At the PBE level, AgAuBi2 [Immm] shows a volume of 26.6 Å³/atom. At the MS2 level, GeNiPd [P4/nmm] shows a density of states within about 0.2 eV of the Fermi level of 0.173 states/eV per atom.